Na2ScInBr6 (space group R3); DFT-PBEsol; ε(0): 11
tetragonal Ge2Si (space group I4_1/amd, No. 141), +2% (110) biaxial strain; DFT-PBEsol; ΔE vs. the undeformed cell: 7.339 meV atom⁻¹; mean in-plane normal stress in the tension-positive convention: 2.652 GPa
orthorhombic lanthanum niobium oxide La3NbO7 (space group Cmcm, No. 63); SevenNet-l3i5 (machine-learned potential); E_form: -3.3 eV/atom
tetragonal intermetallic AuInSn2 (space group P4/mmm, No. 123); DFT (LDA) (remark: doubtful: it includes the strain energy of another functional's geometry); E_form: 0.0 eV/atom
monoclinic ScInSe2O6F2 (space group Pm, No. 6); DFT (r2SCAN); directionally averaged hole effective mass (harmonic mean): 1.848 m0
tetragonal Al5P4As (space group I-4m2, No. 119); DD-r2SCANH; theoretical Eg^dir: 2.656 eV
hexagonal intermetallic MgAg6Al (space group P-6m2, No. 187); DFT-PBEsol; E_form: -0.1 eV/atom
rhombohedral lithium potassium oxide LiKO (space group R3m, No. 160); DFT-PBEsol (remark: doubtful); directionally averaged hole effective mass (harmonic mean): 2.474 m0
trigonal lutetium nitride Lu2N (space group P-3m1, No. 164); DFT (r2SCAN); density: 10.71 g cm⁻³; average nearest-neighbor distance: 2.353 Å; lattice parameter a: 3.394 Å; unit-cell edge length c: 5.657 Å; average Lu-site bond length (3 nearest neighbors): 2.353 Å
MgS (space group P63mc); DFT-PBEsol; ε(0): 7; vs measured: MgS (rock salt, Fm-3m): static permittivity = 11
Ga3AlNAs3 (space group Pm), +1% biaxial strain in the (001) plane, other dimensions held; MACE-MPA-0+D3(BJ) (machine-learned potential); lowest optical phonon frequency at Γ (imaginary shown as negative): 66.30 cm⁻¹
monoclinic intermetallic HfZrMg10 (space group C2/m, No. 12); DFT (r2SCAN); theoretical band gap Eg: 0.0 eV
orthorhombic titanium zinc cobalt nitride Ti4ZnCoN2 (space group Amm2, No. 38), -1.2% (010) biaxial strain; BEEF-vdW; density of states within about 0.2 eV of the Fermi energy: 0.593 states/eV per atom
monoclinic Cu2ZrSeS2 (space group Cm, No. 8); SG4; mixing energy relative to Cu2ZrS3 and Cu2ZrSe3 in the C2/m structure: 1.781 meV atom⁻¹
rhombohedral sodium silver scandium chloride NaAg2ScCl6 (space group R3, No. 146); hybrid DFT (HSE06); theoretical Eg^dir: 4.574 eV
trigonal CaBiPO6 (space group P312, No. 149); DD-RSH-CAM; theoretical Eg^dir: 4.644 eV
rhombohedral intermetallic BaSr4 (space group R-3m, No. 166); PET-OMAD-S (machine-learned potential); V/N: 53 Å3/atom
tetragonal intermetallic TiZrSn2Bi2 (space group P4mm, No. 99); DFT (LDA); bulk modulus K: 92 GPa
rhombohedral nickel zinc silicide Ni3Zn3Si (space group R-3m, No. 166), in the unit cell of Ni3Zn3Ga; r2SCAN+rVV10; theoretical band gap Eg: 0.0 eV
trigonal HfV3C2N2 (space group P3m1, No. 156); MACE-MPA-0 (machine-learned potential) (remark: without LO-TO splitting); highest phonon wavenumber at q = 0 (without LO–TO splitting): 545 cm⁻¹
hexagonal intermetallic Mo3Rh2Pt (space group P-6m2, No. 187); vdW-DF3-opt2; density of states within about 0.2 eV of the Fermi energy: 0.871 states/eV per atom; Voigt–Reuss–Hill shear modulus: 108.3 GPa; E_VRH: 287.9 GPa; elastic modulus C11: 394.1 GPa; elastic modulus C12: 254.8 GPa; elastic modulus C13: 175.2 GPa
Pb2Cd2S3Te (space group Pm); DFT-PBEsol; CBM effective mass: 0.26 m0
Na2InGaSe4 (space group I-42m); hybrid DFT (HSE06); E_form: -0.9 eV/atom
hexagonal cesium sodium yttrium selenide CsNaY2Se4 (space group P-6m2, No. 187); DFT (r2SCAN); V/N: 29 Å3/atom
triclinic Au2SbAsS4 (space group P1, No. 1), -3% (010) biaxial strain; DFT-PBEsol; lowest optical phonon frequency at Γ (imaginary shown as negative): 40.23 cm⁻¹
TaSn3S5Te2Se (space group Pm); rVV10; V/N: 27 Å3/atom
TiTeSe2S2 (space group P-1); rVV10; V/N: 24 Å3/atom
tetragonal lithium potassium molybdenum oxide LiKMoO4 (space group I-4, No. 82); DFT-PBEsol; Voigt–Reuss–Hill shear modulus: 5.00 GPa; E_VRH: 14.08 GPa; elastic modulus C11: 35.18 GPa; elastic modulus C12: 21.06 GPa; elastic modulus C13: 21.40 GPa
TiZnBi (space group I4/mmm); DFT (r2SCAN); density of states within about 0.2 eV of the Fermi energy: 0.567 states/eV per atom
Fr2MoCuI6 (space group Fm-3m), at 1.5 GPa; PBE0 (remark: not the ground state); magnetization M: 0.3 μB/atom
orthorhombic intermetallic RuRh3Al4 (space group Pmmm, No. 47); hybrid DFT (HSE06); θD from the mean sound velocity: 564.5 K
cubic intermetallic BaAg5 (space group F-43m, No. 216); DFT (r2SCAN); lowest optical phonon frequency at Γ (imaginary shown as negative): 41.64 cm⁻¹